Computed values

| formula | space group | method | bulk modulus K [GPa] | experiment |
|---|---|---|---|---|
| bcc Nb | - | DFT-r2SCAN | 174 | bulk modulus = 170.2 GPa (300 K) |
| fcc Ni | - | DFT-PBEsol | 227 | bulk modulus = 176 GPa (polycrystal, annealed, commercial purity) |
| Na6AsBi | P-6m2 | SevenNet-0 (machine-learned potential) | 17 | - |
| NaScBi2Sb2 | Amm2 | PET-MAD-S 1.6 (machine-learned potential) | 33 | - |